DFT results

orthorhombic Al1 In1 N4 Sc2 in #65
functional: MACE-MPA-0 (machine-learned potential)
atomic volume: 11.2 Å³ per atom